rhombohedral Pb2SnTiO6 in R3m, no. 160, Sn_Pb× (site 1 of 2), cell size N_atoms = 30 by DFT (PBEsol) => average nearest-neighbor outward relaxation at the defect site -0.046 angstrom, maximum displacement of a host atom from its unrelaxed position 0.061 angstrom
rhombohedral RbKSeBr3Cl3 in R3m, no. 160 by r2SCAN+rVV10 (remark: doubtful: it includes the strain energy of another functional's geometry) => ΔHf -1.30 eV per atom
orthorhombic Fe4Ni(010) in Fmmm, no. 69, slab thickness = 4.0 Å by DFT (PBE) (remark: doubtful) => spin polarisation near the Fermi level -65.38 %
trigonal Al2NP(11-20) in P3m1, no. 156, slab thickness = 7.0 Å by PBE+D3 => ionization potential 5.33 eV